Computed values

## tetragonal CsCuSnN2 [P-4m2]
PBEsol results
remark: doubtful
mean density of states in a window of roughly ±0.2 eV centred on E_F: 0.255 states/eV per atom

## NbTi2MoS8 [P-6m2], +1.6% uniaxial strain along [11-20]
r2SCAN results
mean density of states in a window of roughly ±0.4 eV centred on E_F: 0.339 states/eV per atom

## TiOSe [F-43m], on the lattice of ZrOSe
HSE03 results
calculated energy gap: 0.82 eV

## orthorhombic ZrO2 [Pbcn]
r2SCAN results
calculated energy gap: 4.91 eV
measured: ZrO2 (phase not stated): band gap 5.8 eV (indirect)